| Formula | Space group | Functional | Result |
|---|---|---|---|
| AgS2O6F2 | P-1 | r2SCAN+rVV10 | elastic stiffness constant C24 -6.5 GPa; elastic stiffness constant C25 -2.0 GPa; elastic stiffness constant C26 1.3 GPa; elastic stiffness constant C34 4.6 GPa; elastic stiffness constant C35 -1.5 GPa; elastic stiffness constant C36 0.1 GPa |
| LaAg4In8 | I4/mmm | r²SCAN | elastic stiffness constant C11 93.9 GPa; elastic stiffness constant C12 58.5 GPa; elastic stiffness constant C13 48.1 GPa; elastic stiffness constant C33 84.8 GPa; elastic stiffness constant C44 15.1 GPa; elastic stiffness constant C66 23.2 GPa |